DFT results

transition-state theory on r2SCAN+rVV10 run on unpassivated, adsorbate-free Si(001) surface, 2×1, reaction SiH2Cl2(g) → SiHCl2* + H* (dissociative adsorption) at the two atoms of one dimer (bare Si and bare Si), 2.36 nm² surface cell (remark: this method missed its lab check on barriers) finished: log10 k_ads→TS (k in s⁻¹) at 800 °C = 10.7, log10 k_ads→TS (k in s⁻¹) at 1000 °C = 10.8
r2SCAN run on In-Ga-Zn oxide (amorphous, 2:3:1 metal atomic ratio), Ga atom (bonded to 4 O; 3.23 Å from the defect) at an O vacancy (charge +2; the missing O was bonded to 2 Ga and 1 Zn; nearest metals Ga at 2.0 Å, Zn at 2.1 Å, Zn at 2.7 Å, Ga at 3.2 Å and Ga at 3.2 Å) (remark: not checked against measurements; a learned potential made the glass; includes a lasting rearrangement of the glass; without the cell's charged background, about 0.2 eV higher per unit of positive charge; with the core hole its sign may differ) finished: initial-state Ga 1s binding energy relative to the average for gallium in the defect-free film = 0.49 eV, Ga 1s binding energy shift in the initial-state approximation, relative to the same atom without the defect = 0.26 eV
r2SCAN run on zinc-blende GaP [F-43m], interstitial Ru, in the lowest form on its migration path (remark: not checked against measurements) finished: triply degenerate eigenvalue of the elastic dipole tensor (q = 0, > 0 for dilatation of the crystal) = 4.8 eV
HSE06-D3(BJ) on r2SCAN+rVV10 geometries run on one Si atom on suspended h-BN monolayer with a four-atom hole around a removed N and its three neighbours, 6 rim dangling bonds each capped by one H, in the landing configuration finished: total magnetic moment = 2 Bohr magnetons, theoretical zone-center energy gap in a periodic sheet of 74 atoms = 2.48 eV